Simulation summary

Q: What does DFT-r2SCAN give for the (1 0 0) face of Pd$_2$YGe$_2$ [No. 139] (film 8.4 angstroms in thickness)?
A: The mean nearest-neighbor separation is 2.575 angstrom, the z$_{max}$ − z$_{min}$ of the slab's atomic positions is 6.811 angstrom and the shortest interatomic distance d$_{min}$ is 2.448 angstrom.